{"formula": "Ta8InBi", "sg": "I4mm, no. 107", "xc": "r²SCAN+rVV10", "heat of formation [eV/atom]": 0.04}
{"formula": "Na2YF5", "sg": "Cmcm", "xc": "r2SCAN meta-GGA", "heat of formation [eV/atom]": -3.65}
{"formula": "KMg2InO4", "sg": "P2/m", "xc": "r²SCAN+rVV10", "heat of formation [eV/atom]": -2.38}
{"formula": "LaTi3TaN5", "sg": "Pmmn, no. 59", "xc": "r2SCAN meta-GGA", "heat of formation [eV/atom]": -1.68}
{"formula": "Ti7Rh10Ga3", "sg": "Cm, no. 8", "xc": "r2SCAN meta-GGA", "heat of formation [eV/atom]": -0.85}
{"formula": "fluorite-type NiSi2", "xc": "DFT-LDA", "heat of formation [eV/atom]": -0.47, "observed": "formation enthalpy = -87 kJ/mol, or -0.3 eV/atom"}
{"formula": "Rb2LiAlAs2", "sg": "P-4m2, no. 115", "xc": "HSE06+D3", "heat of formation [eV/atom]": -0.72}
{"formula": "Lu4Ir2N", "sg": "Fd-3m", "xc": "r2SCAN meta-GGA", "heat of formation [eV/atom]": -1.12}
{"formula": "CuBeTe2", "sg": "P-4m2", "xc": "optB86b-vdW", "heat of formation [eV/atom]": -0.16}
{"formula": "TiV2O4", "sg": "Fd-3m", "xc": "r2SCAN meta-GGA", "heat of formation [eV/atom]": -2.77}
{"formula": "Ca3Ga3Ge3O14", "sg": "P321", "xc": "r2SCAN meta-GGA", "heat of formation [eV/atom]": -2.28}
{"formula": "Li31CmPO8Cl15", "sg": "P4mm, no. 99", "xc": "r2SCAN meta-GGA", "heat of formation [eV/atom]": -1.96}